[rev-vdW-DF2] an adlayer of atomic C on Ir(211), 1.09 nm² cell (remark: the surface itself rearranges; may be far too high, as forms that rebuild the surface were set aside): E_form per adsorbate (mean, 11.0 nm⁻², reference states CH₄(g), H₂(g)) = 1.81 eV, E_form per adsorbate (mean, 14.6 nm⁻², reference states CH₄(g), H₂(g)) = 2.16 eV
[optB88-vdW//rev-vdW-DF2] Al(N(CH₃)₂)2(acac)* → Al(N(CH₃)₂)2* + acac* on the Al/Rh-terminated RhAl(110) surface, acac: acetylacetonate (remark: the same calculation in rev-vdW-DF2 missed its lab check; the saddle has no imaginary mode on a rigid slab; the barrier may be too low, as DFT didn't follow the whole path; a much lower path may exist): activation barrier relative to the adsorbed reactant = 1.39 eV, saddle-point energy with respect to the gaseous reactant = -0.92 eV
[HSE06-D3(BJ)//r2SCAN+rVV10] amorphous SiO2 with 4.1 OH per nm², carrying the product of Mo(CO)6 → Mo(CO)5* + CO, reaction Mo(CO)5* + H2 → Mo(CO)4(H2)* + CO, 1.45 nm² cell (remark: not checked against measurements; a higher saddle may lie on the way; an unconfirmed saddle; one patch of a glass that a learned potential made; the slab has a lower form): energy barrier with respect to the adsorbed state = 1.10 eV, transition-state energy relative to the separated reactants = 0.99 eV
[transition-state theory on optB88-vdW//r2SCAN+rVV10] bare Si₀.₅Ge₀.₅(100) slab whose surface dimers are buckled with p(2×2) periodicity, SiH4 adsorbed, 1.22 nm² cell (remark: not checked against measurements; one random arrangement of the alloy): Ea(molecular desorption, 250 °C) in the Arrhenius rate law = 0.29 eV, log10 of the rate constant for non-dissociative desorption in s⁻¹ at 150 °C = 11.3, log10 of the rate constant for non-dissociative desorption in s⁻¹ at 250 °C = 12.0, log10 of the rate constant for non-dissociative desorption in s⁻¹ at 350 °C = 12.4, log10 of the rate constant for non-dissociative desorption in s⁻¹ at 450 °C = 12.7
[LDA] polar Pca2₁ HfO₂ containing Al on 12.5% of cation sites together with compensating O-site vacancies on 3.12% of O sites, (111) film at 0% biaxial strain, one quasi-random Hf28Al4O62 cell (remark: not checked against measurements; a more distorted form of the stress-free polar phase is lower): lattice constant a = 5.184 Å, lattice constant b = 4.929 Å, c-axis lattice constant = 4.970 Å
[r2SCAN+rVV10] a-Si₃N₄ with 4.3 NH₂/nm² and 4.3 NH/nm², inhibitor layer of benzotriazole (bound by benzotriazole + NH2* → C6H4N3* + NH3), 1.16 nm² cell, 0.9 molecules per nm² (remark: one patch of a glass that a learned potential made; the slab has a lower form): top of the occupied states of the slab on the absolute (vacuum) energy scale = -4.61 eV, slab CBM position on the absolute (vacuum) energy scale = -1.98 eV
[RPBE on rescaled r2SCAN geometries] NTi [No. 225], freestanding 1.48-nm-thick (100)-oriented thin film, 7 atomic layers, 300 K, current along [001] (remark: not checked against measurements): ballistic conductance per unit width = 21.5 G₀/nm, Sharvin conductance per unit cross section GSh/A = 1.12 ×10¹⁵ S/m², area-normalized ballistic conductance relative to bulk = 1.02, relative conductivity σ/σ_bulk (constant-τ approximation, same τ for both) = 0.910
[HSE06 on r2SCAN geometries] bare α-Al2O3(0001), recoil ejection of Al from the surface, kick along the outward normal to the Al atom, which has 3 Al-O bonds to the surface and is outermost, 1.37 nm² cell at 0 K (remark: not checked against measurements): rigid dissociation energy for loss of neutral Al (no atoms relaxed) = 14.15 eV